{"formula": "a-InGaZnO4 (6.9 OH/nm²)", "case": "surface Zn atom (bonded to 3 O, and to Cl of the adsorbate; 0.8 Å below the adsorbate-free surface's top heavy atom) beside intact adsorbed AlMe2Cl, adsorbed at an areal density of 0.86/nm²", "xc": "HSE06 ΔSCF on r2SCAN+rVV10 geometries", "remark": "its lab check passed, but had no case like this; one small patch, and a learned potential made the glass; the surface is metastable, as it has a lower form; a bond of the surface opens", "Zn 2p3/2 relative binding energy (substrate line set to zero) [eV]": 0.70}